Computed values

r²SCANh run on SrRuIrO6 (space group P312), neutral Sr interstitial, 27-atom cell (remark: doubtful) finished: calculated widest gap near the Fermi level = 0.693 eV, calculated gap between filled and empty levels = 0.693 eV, net spin moment of the cell = 5 μB, largest spin moment on one atom = 1.945 μB
optB86b-vdW run on Mg14InGa (space group P4/mmm), neutral N interstitial, 64-atom cell, from the pure elements (remark: doubtful: it includes the strain energy of another functional's geometry) finished: formation energy = -1.66 eV
PBEsol run on ScLaO3 (space group R3c) finished: formation energy = -3.61 eV/atom
HSE06 run on Ti2N2O(010) (space group Cmc2_1), 9.0 Å slab finished: electron affinity = 2.23 eV
HISS run on HfTiSe3Te (space group P21/m), neutral Te-on-Hf antisite, 24-atom cell finished: density of states within about 0.4 eV of the Fermi level = 0.143 states/eV per atom
HSE06 run on ordered Hf0.8Ti0.2Zn (space group P4/mmm) finished: volume = 17.5 Å³/atom
HSE03 run on Ag2Au3Pt2 (space group C2/m) finished: density of states within about 0.2 eV of the Fermi level = 0.326 states/eV per atom
r²SCAN+rVV10 run on Al3Sc3N2O6 (space group C2/m), substitutional Mn on the Sc site (4-fold site), substitution level 1/6 finished: net spin moment of the cell = 4 μB, largest spin moment on one atom = 3.416 μB
evGW@r²SCAN run on Al3InAs2Sb2 (space group Cm) finished: calculated widest gap near the Fermi level = 1.282 eV, calculated gap between filled and empty levels = 1.282 eV
PBEsol run on Al2B5N7 (space group C2) finished: static dielectric constant = 8.8
PBEsol run on ZnRhScMg(110) (space group F-43m), 9.0 Å slab finished: density of states within about 0.2 eV of the Fermi level = 0.713 states/eV per atom
HSE06+D3(BJ) run on AgI (space group P63mc) finished: calculated widest gap near the Fermi level = 2.545 eV, calculated gap between filled and empty levels = 2.545 eV; vs measured: AgI (phase not stated): band gap 2.8 eV (direct)
BEEF-vdW run on TiRuFeAl (space group F-43m), (110) surface, 8.4 Å film finished: work function = 4.74 eV
HSE06 run on Ga4AuIr3Sr2 (space group C222), substitutional Pb on the Ga site (site 1 of 3), substitution level 1/12 finished: density of states within about 0.4 eV of the Fermi level = 0.376 states/eV per atom
r²SCAN+D3(BJ)-ATM+SOC run on Pt6Rh2Ru (space group C2/m), neutral Ru-on-Rh antisite defect, 36-atom cell, μi = μi(pure element) (remark: doubtful: it includes the strain energy of another functional's geometry) finished: formation energy = 0.09 eV
HISS run on Cr4InAuS8 (space group F-43m) finished: calculated widest gap near the Fermi level = 1.360 eV, calculated gap between filled and empty levels = 1.360 eV, largest spin moment on one atom = 3.018 μB